Computed values

Q: What does DD-r2SCANH give for Sr2TeCl2 (space group P-3m1)?
A: The computed band gap is 4.73 eV.

Q: What does GGA-PBEsol give for SnIn3Cu8 (space group R3m, rhombohedral)?
A: The density of states within about 0.4 eV of the Fermi level is 0.245 states/eV per atom.